First-principles data

At the r2SCAN+rVV10 level, monoclinic Ga2O3 (100) covered by tetragonal MoO2 (100) (remark: this method failed a lab check: work of separation) shows a work of separation of 0.314 J/m².
According to r2SCAN+rVV10 with HSE06 band edges, rhombohedral BaGeF6 (10-10) on top of t-ZrO2 (001) has a valence offset (film less substrate) of -2.41 eV and a conduction offset (film less substrate) of 0.448 eV.
According to r2SCAN+rVV10, cubic ZrRu (110) covered by rhombohedral Ni3C (01-12) has a work of separation of 4.33 J/m², a shortest distance across of 2.33 Å and a contact potential of 0.317 eV.
According to r2SCAN+rVV10, I4/mmm In(101) on I-4 Ni3P(100), fit 4 has a work of separation of 2.37 J/m², a shortest distance across of 2.59 Å and a contact potential of -0.801 eV.
According to r2SCAN+rVV10 with HSE06 band edges, orthorhombic GdAlO3 (100) on top of SiO2 (001) (P4_12_12) (remark: 4f levels left out) has a valence offset (film less substrate) of 1.43 eV and a conduction offset (film less substrate) of 0.713 eV.
According to HSE06 + SOC, the GaAs/In0.25Al0.125Ga0.625As0.5P0.5 heterojunction, coherently strained to (001)-oriented GaAs has an electron barrier from the first layer into the second of 0.181 eV, a hole barrier from the first layer into the second of 0.239 eV, a theoretical first layer's gap of 1.30 eV and a theoretical second layer's gap of 1.72 eV.
According to r2SCAN+rVV10, tetragonal CaMoO4 (101) covered by hexagonal TaS2 (0001) (remark: this method failed a lab check: work of separation) has a work of separation of 0.343 J/m².
At the r2SCAN+rVV10 level, orthorhombic Sr2PdO3 (001) covered by triclinic HfZrO4 (101) [baddeleyite (-101)] shows a work of separation of 1.13 J/m², a shortest distance across of 2.09 Å and an interface dipole of 2.11 eV.
According to r2SCAN+rVV10, cubic AlP (110) covered by C11b TaNi2 (110) (remark: this method failed a lab check: work of separation) has a work of separation of 2.56 J/m².
According to HSE06 + SOC, the Si1−xGex (x = 0.25)/Si1−xGex (x = 0.09375) heterojunction, coherently strained to (001)-oriented Si0.90625Ge0.09375 has an electron barrier from the first layer into the second of -0.0632 eV, a hole barrier from the first layer into the second of 0.163 eV, a theoretical first layer's gap of 0.980 eV and a theoretical second layer's gap of 1.08 eV.
According to r2SCAN+rVV10, a PbO/BiOBr van der Waals heterostructure has a binding energy of 9.95 meV/Å², a spacing of 3.69 Å and an interface dipole of -0.0782 eV.
At the r2SCAN+rVV10 level, Ni (111) in contact with orthorhombic perovskite-structured LaScO3 (100) shows a spacing of 1.68 Å.
At the r2SCAN+rVV10 level, cubic CsCl (110) covered by cubic Nb3Ge (110) (remark: this method failed a lab check: work of separation) shows a work of separation of 0.838 J/m².
At the r2SCAN+rVV10 level, cubic Ba2MgWO6 (100) covered by cubic GaAs (110), coincidence cell 3 shows a work of separation of 0.731 J/m², a shortest distance across of 1.84 Å and an interface dipole of 2.50 eV.
At the r2SCAN+rVV10 level, cubic Li2AgSb (110) covered by hexagonal Mg (0001) shows a shortest distance across of 2.72 Å and an interface dipole of 0.0199 eV.
At the r2SCAN+rVV10 level, bilayer ScOI (remark: this method failed a lab check: normal stiffness) shows a normal stiffness of 37.8 GPa/nm.